Compound & System & Theory & Remark & Potential energy with respect to the substrate at rest and the projectile at infinite separation [eV] \\
\hline
Br/Si(100)-(2×1) (two Br per dimer, one on each atom) & one impact of a neutral 25 eV Ar atom, incident along the normal, aimed at a point 0.1 Å from the highest Si atom, on a line that passes 0.77 Å from Br 2.1 Å above the top and 0.10 Å from Si at the top, slab at 0 K, at the moment of the greatest force on the projectile & PBEsol on r2SCAN geometries & not checked against measurements; one trajectory, not a mean & 13.66 \\
pristine W(110) & one impact of a neutral 25 eV Cl atom, incident along the normal, on a line that passes 0.87 Å from W at the top and 0.84 Å from W 2.1 Å below the top, slab at 0 K, at the moment of the greatest force on the projectile & PBEsol on r2SCAN geometries & not checked against measurements; one trajectory, not a mean & 12.50 \\
pristine Pt(111) & one impact of a neutral 4 eV Xe atom, target at 0 K, bombarded at 45° to the normal, line of incidence 1.09 and 1.00 Å from two Pt atoms in the top surface plane, when the incident particle experiences the largest force & PBEsol on r2SCAN geometries & not checked against measurements; one trajectory, not a mean & 1.37 \\